## AgSbTe₂ in Fd3̄m, Cl_Te center, dopant: Cl, 12.5%
r2SCAN results
remark: doubtful: the k-mesh, or the interpolation on it, may be too coarse
average bond length at the dopant site (6 nearest neighbors): 2.991 Å
volume change per atom: -0.846 %

## Co-Ni compound Co₃Ni₅ in Pmm2, v_Co⁰ center (site 3 of 3), 32-atom supercell
r2SCAN+rVV10 results
electronic DOS in a window of about ±0.4 eV centered on the Fermi energy: 1.024 states/eV per atom
spin polarisation near the Fermi level: -72.80 %
total magnetization of the cell: 35.44 μB
largest atomic spin magnetic moment: 2.032 μB

## Ti3Au4Al in I4/mmm, (100) surface, 8.8 Å film
PBEsol results
surface energy γ: 1.55 J m-2

## YScRhPt in P4mm, (110) surface, 11.7 Å film
r2SCAN results
average nearest-neighbor distance ⟨dNN⟩: 2.758 Å
height difference between the highest and lowest nuclei in the film: 9.791 Å
minimum interatomic distance: 2.613 Å

## Ba-Au-Ag compound Ba₈AuAg₃ in R3̄m
HSE06 results
electronic DOS in a window of about ±0.4 eV centered on the Fermi energy: 0.885 states/eV per atom

## TiPt₄Se₅Te₅ in P3m1, S_Te center (site 2 of 5), 1 out of 15
r2SCAN results
electronic DOS in a window of about ±0.4 eV centered on the Fermi energy: 0.365 states/eV per atom
spin polarisation near the Fermi level: 8.91 %
total magnetization of the cell: 0.375 μB
largest atomic spin magnetic moment: 0.150 μB

## yttrium copper silicide (YCu₂Si₂) in Fmmm
HSE06 results
computed VBM–CBM gap: 0.00 eV

## ordered Ta₀.₂₅Nb₀.₇₅Co₃ in Im3̄m
r2SCAN results
ΔEf: -0.03 eV atom⁻¹

## Sc₂SiGeO₇ in Imma
LAK results
median of the energy distribution of optical transitions: 9.477 eV

## Hf₆B₃N₂ in C2/m
MS-B86bl results
electronic DOS in a window of about ±0.4 eV centered on the Fermi energy: 0.359 states/eV per atom

## In-Sn compound In₄Sn in P4/nbm, (101) facet, film 9.2 angstroms in thickness
SG4 results
remark: doubtful: it includes the strain energy of another functional's geometry
surface energy γ: 0.46 J m-2

## nickel indium tin antimonide (Ni₆In₂SnSb) in P6̄m2
PET-OMat-S (machine-learned potential) results
minimum optical phonon frequency ω_min at the Γ point (imaginary modes negative): 62.21 cm^-1

## magnesium gallium telluride (MgGa₂Te₄) in R3̄m
vdW-DF2 results
ΔEf: -0.48 eV atom⁻¹

## RhNiZn2 in Fm-3m, (110) surface, 4.1 Å film
BLYP results
electronic DOS in a window of about ±0.2 eV centered on the Fermi energy: 1.142 states/eV per atom

## niobium molybdenum sulfide (Nb₄MoS₁₀) in R3m, v_Nb⁰ center (site 4 of 4), supercell size: 45 atoms, reference: pure elements
rVV10 results
ΔEf: 5.00 eV

## Fe-Co-Ni compound FeCo₄Ni₄ in I4/mmm, Pt_Ni center, 1 out of 12
r2SCAN results
lattice parameter a: 7.444 Å
unit-cell parameter c: 3.565 Å
average bond length at the dopant site (12 nearest neighbors): 2.535 Å
volume change per atom: 2.107 %